TmBiCl6 in C2 / HSE06 (remark: 4f levels left out) / computed SOC-corrected band gap 3.89 eV / computed lowest direct bandgap including spin-orbit interaction 3.96 eV
Na4 Np3 S8 Sc1 in R-3m / r²SCAN / computed SOC-corrected band gap 0.15 eV
Bi1 Na2 O4 Sb1 in C2 / HSE06 / computed SOC-corrected band gap 1.92 eV / computed lowest direct bandgap including spin-orbit interaction 1.97 eV
Tl2NpPuS4 in P2/m / r²SCAN+rVV10 / computed SOC-corrected band gap 0.25 eV
Ac2 Rb3 Te6 U1 in C2/m / r²SCAN+rVV10 / computed SOC-corrected band gap 0.45 eV
Br6 Pb1 Pr1 Rb1 in P-31c / HSE06 (remark: 4f levels left out) / computed SOC-corrected band gap 4.21 eV / computed lowest direct bandgap including spin-orbit interaction 4.21 eV
Ba2 Er1 Np1 S6 in P2₁/c / r²SCAN+rVV10 (remark: 4f levels left out) / computed SOC-corrected band gap 0.68 eV
Ag1 Ce1 Eu1 Te3 in Cmcm / r²SCAN+rVV10 / computed SOC-corrected band gap 0.14 eV
ErBiI6 in C2 / HSE06 (remark: 4f levels left out) / computed SOC-corrected band gap 2.43 eV / computed lowest direct bandgap including spin-orbit interaction 2.58 eV
Cu1 Pt1 Zr2 in Amm2 / r²SCAN / computed SOC-corrected band gap 0.00 eV
Bi1 Cs3 Nd2 Se6 in C2/m / r²SCAN+rVV10 (remark: 4f levels left out) / computed SOC-corrected band gap 2.24 eV / computed lowest direct bandgap including spin-orbit interaction 2.28 eV
Mg0.877Sn0.123O in Fm-3m, random alloy / HSE06 (remark: The cell didn't keep the structure that is given, since its atoms moved up to 1.1 Å from their sites and it was strained by 7%, so its values are those of a distorted form) / computed SOC-corrected band gap 2.34 eV